Calculated properties

ωB97M-V/C-PCM//B3LYP-D4 with no outer waters predicts that the complex formation equilibrium [Ce(H2O)8]³⁺ + C4H4O6²⁻ ⇄ [Ce(C4H4O6)(H2O)6]⁺ + 2 H2O in aqueous medium (ligand, in any protonation state: L-tartrate) (remark: the same calculation in ωB97M-V/SMD missed its lab check) has a log10 of the binding constant at 25 °C of 21.2.

CCSD(T)//PBE0-D3(BJ) gives the gas-phase reaction BCl2(NEtMe) → BCl2(NHMe) + C2H4 (remark: not checked against measurements) a reaction enthalpy at 298 K of 77.8 kJ/mol.